First-principles data

adsorbed O₃ on a bare α-Al₂O₃ (0001) surface, not dissociated, surface concentration 0.73E14 cm-2; r2SCAN+rVV10; sum of the net atomic Bader charges over the adsorbate: -0.38 e; vacuum level shift upon adsorption: -0.05 eV